crystal, symmetry, system, method, remark, result
WLuO4, Cmmm, -, HSE, "doubtful: a missing or small moment may come from starting with too little spin, or none", calculated VBM–CBM gap 0.0 eV
PbSr3O4, Amm2, "+4.5% biaxial strain in the (100) plane, other dimensions held", PET-OMat-S (machine-learned potential), -, "strain-induced change in total energy 33.05 meV atom⁻¹; average in-plane normal stress (+ tensile, − compressive) 5.528 GPa"